Simulation summary

crystal; space group; method; effective mass of electrons [m_e]
CsAg3S2; C2/m, monoclinic; r2SCAN meta-GGA; 0.30